First-principles data

Calculations on a near-interface P–H complex (P on the Ge site) in GeO2/Ge(001) (3.6 Å into the Ge from interface 1) with HSE06 (remark: one site in one model; shallow levels aren't counted) yield a charge state of lowest formation energy over the whole Ge band gap of 0.00 e.